Simulation summary

Task: estimate the DD-PBE0 on HSE06 geometries result for Rh at an interstitial site in monoclinic hafnium oxide (charge +2, spin 1/2, about Ci symmetry, nucleus: Hf with 7 O at 2.02 to 2.29 Å, 4.72 Å from the atom with the most spin, mean of 2 alike) (remark: hardly checked against measurements for such a metal; the isotropic part lacks core polarization).
Answer: A_iso(¹⁷⁷Hf) 6.99 MHz and axial part (A∥ − A_iso)/2 of the ¹⁷⁷Hf hyperfine tensor 1.28 MHz